additional S atom in a-Ti35Si22N43, in one cell, at the highest saddle of the easiest endless path, with nearby atoms Ti 2.26, Ti 2.28, Ti 2.33, Ti 2.33, N 2.38, Ti 2.38 Å away by r2SCAN (remark: a learned potential made the glass; no mode is imaginary here, as the unstable one also moves the host) -> vibrational frequency of S in the fixed host (lowest of three modes) 307 cm⁻¹, vibrational frequency of S in the fixed host (middle of three modes) 397 cm⁻¹, vibrational frequency of S in the fixed host (highest of three modes) 461 cm⁻¹